Simulation summary

We ran r2SCAN+U on Nd3Ni2Ta3O14 (C2, No. 5) and found that its compression modulus is 178 GPa.

We ran r2SCAN+rVV10 on GeSi2 (P-3m1, No. 164) and found that its compression modulus is 90 GPa.

When Bi2FeAlO6 (Pc, No. 7) is calculated with r2SCAN+U, the compression modulus is 113 GPa.

We ran r²SCAN on TlPb (P63/mmc, No. 194) and found that its compression modulus is 38 GPa.

When FeCoPt (Imma, No. 74) is calculated with r²SCAN, the compression modulus is 214 GPa.

We ran r²SCAN on HfZrIr2Sb2 (P-4m2, No. 115) and found that its compression modulus is 165 GPa.

We ran r2SCAN+rVV10 on NaPbAt3 (Imm2, No. 44) and found that its compression modulus is 15 GPa.

When MgGa2As2Se4 (R-3m, No. 166) is calculated with r2SCAN+rVV10, the compression modulus is 35 GPa.

When Fe4CoGa2 (R-3m) is calculated with r²SCAN, the compression modulus is 147 GPa.

When Na4AgAu (P4/mcc, No. 124) is calculated with r²SCAN, the compression modulus is 23 GPa.

We ran r²SCAN on NaMg2B6C6 (P-31m) and found that its compression modulus is 110 GPa.

We ran r²SCAN on NaCaWReO8 (I-4, No. 82) and found that its compression modulus is 58 GPa.

When GeSi (R-3m, No. 166) is calculated with r²SCAN, the compression modulus is 84 GPa.

We ran r²SCAN on LaGaN2 (P212121) and found that its compression modulus is 138 GPa.

We ran r²SCAN on Ta9Nb4O10 (P4/mmm, No. 123) and found that its compression modulus is 258 GPa.

When NdPt2B2C (I4/mmm) is calculated with r²SCAN, the compression modulus is 210 GPa.

When Be2GeS4 (I-4, No. 82) is calculated with r2SCAN+rVV10, the compression modulus is 70 GPa.

When BaAg4Cd (P6/mmm) is calculated with PBEsol, the compression modulus is 55 GPa.

When Ba2MgMoO6 (Fm-3m, No. 225) is calculated with r2SCAN+U, the compression modulus is 134 GPa.

When Na3AgCu4O8 (C2/m, No. 12) is calculated with r2SCAN+U, the compression modulus is 68 GPa.

When Li6ScGaN4 (I213, No. 199) is calculated with r²SCAN, the compression modulus is 103 GPa.

In experiments on HfO2 (PbCl2 type, Pnma), the bulk modulus is 340 GPa. When t-HfO2 is calculated with r²SCAN, the compression modulus is 201 GPa.

When W2Ir2InGa (P-4m2) is calculated with r²SCAN, the compression modulus is 218 GPa.

We ran r2SCAN+D4 on Ga4Ge3SiSe4 (R-3m) and found that its compression modulus is 37 GPa.